{"formula": "clean (111) surface of aluminum", "case": "surface Al atom (bonded to 6 Al, and to W of the adsorbate; level with the adsorbate-free surface's top heavy atom) beside the adsorbed product of the step WCl4* → WCl3* + Cl* (earlier: WCl5 dissociates at its bond to Cl), θ = 0.91 nm⁻²", "xc": "r2SCAN ΔSCF on r2SCAN+rVV10 geometries", "remark": "its lab check passed, but had no case like this; the product may have lower forms", "core-level Al 2p3/2 binding energy (from the Fermi level, calibrated to one measured line) [eV]": 72.39, "core-level Al 2p3/2 binding-energy shift (relative to the substrate's own line) [eV]": -0.26, "initial-state part of the Al 2p3/2 shift (relative to the substrate's own line) [eV]": -0.30, "final-state (screening) part of the Al 2p3/2 shift (relative to the substrate's own line) [eV]": 0.04}
{"formula": "amorphous As2Se3", "case": "reaction As-Se + NH3 → As-NH2 + H-Se of one molecule with one As-Se bond, at one 2.41 Å bond picked as typical, with the attacked As bonded to 3 Se, and the leaving Se to 2 As at an angle of 94° to the bond", "xc": "r2SCAN on r2SCAN+rVV10 geometries", "remark": "barely checked against measurements; a learned potential made the glass; probably about 0.2 eV too low, to judge by coupled cluster on molecules; a higher saddle may lie on the way", "transition-state energy (relative to the free gas and the empty glass) [eV]": 1.67}